Calculated properties

compound	symmetry	functional	remark	bulk modulus B_0 [GPa]
Ti2GeO6	C2	rigid-ion Morse (force field)	doubtful	97
KNaH2S2	Pm	PBE	-	10